DFT results

compound & space group & case & functional & remark & ionization potential [eV] \\
\hline
MoTlOI4 & C2 & sheet, 1 layer & PBEsol+SOC & not the ground state & 5.47 \\
Ni$_{2}$Ge$_{3}$O$_{8}$ (110) surface & C2/m & 4.9-Å-thick slab & DFT (r2SCAN) & - & 6.53 \\
CsRbH$_{2}$Cl$_{4}$ (100) surface & I422 & 14.3-Å-thick slab & DFT (r2SCAN) & - & 7.20 \\
Ca$_{2}$AuO$_{2}$Br (11$\bar{2}$0) surface & R$\bar{3}$m & 3.8-Å-thick slab & MGGAC & - & 4.68 \\
hexagonal La$_{2}$O$_{3}$ (10$\bar{1}$1) surface & P$\bar{3}$m1 & 8.9-Å-thick slab & DFT (LDA) & - & 2.72 \\
InAlBSb$_{3}$ (010) surface & Cm & 4.2-Å-thick slab & DFT (LDA) & - & 5.12 \\
LiVF$_{6}$ (100) surface & C2/m & 11.3-Å-thick slab & LAK & - & 10.28 \\
RaCd$_{2}$P$_{2}$ (100) surface & I4/mmm & 8.5-Å-thick slab & DFT (r2SCAN) & - & 3.68 \\
Al$_{2}$CS (110) surface & I$\bar{4}$2d & 8.9-Å-thick slab & WC & - & 5.07 \\
KNaPdSe$_{2}$ (110) surface & Cmc2$_{1}$ & 3.6-Å-thick slab & hybrid DFT (HSE06) & - & 3.95 \\
FrAuSe & Cmcm & (100) surface, 3.6 Å film & DFT-PBEsol & - & 3.88 \\
TaIrO$_{4}$ (100) surface & C2/m & 11.9-Å-thick slab & HISS+SOC & - & 8.02 \\